Calculated properties

At the r²SCAN+rVV10, with independent particles level, La4Te3Tl in I4/mmm, #139 shows a thin-film extinction coefficient (k) at λ = 365 nm of 1.13 and a 365 nm refractive index (RI) of the film of 2.63.